Simulation summary

| compound | symmetry | functional | remark | result |
|---|---|---|---|---|
| junction between In0.375Al0.5625Ga0.0625N and In0.375Al0.1875Ga0.4375N on a (0001) ZnO substrate | - | HSE06 + spin-orbit coupling | the electron barrier from the first layer into the second missed its lab check | conduction band offset Ec(second layer) − Ec(first layer) -0.348 eV |
| PtCoNb2 | P4/mmm | r²SCAN | - | abs(CQ) for Co 4.11 MHz; Co NQR frequency ν_NQR (highest line) 0.881 MHz; Vzz(Pt) -6.45 ×10²¹ V/m²; Pt quadrupolar asymmetry parameter ηQ 0.00 |